- tetragonal LaSbO4 (lanthanum orthoantimonate) (I41/a, no. 88), (001) surface, 11.6 Å film: OFR2 electron affinity 4.00 eV
- SrMnNiAs2 (I-4m2), (100) surface, 4.0 Å film: r2SCAN electron affinity 4.44 eV
- trigonal calcium silver sulfide CaAg2S2 (P-3m1, no. 164), (11-20) surface, 10.3 Å film: r2SCAN+SOC electron affinity 3.57 eV
- InGaPSb (Pmm2), (100) surface, 14.7 Å film: SOGGA electron affinity 4.23 eV
- tetragonal Al2TeSe4 (I4/m, no. 87), (101) surface, 9.7 Å film: MGGAC electron affinity 4.03 eV
- rock-salt SrS (Fm-3m), (110) surface, 4.2 Å film: HISS electron affinity 1.64 eV
- Ba2MgAsSb, (100) surface slab, about 10 Å thick (on the ordered crystal's own axes): PBEsol electron affinity 2.79 eV
- monoclinic K2IrCl2Br4 (C2/m, no. 12), (001) surface, 5.8 Å film: HSE06 (remark: doubtful) electron affinity 5.65 eV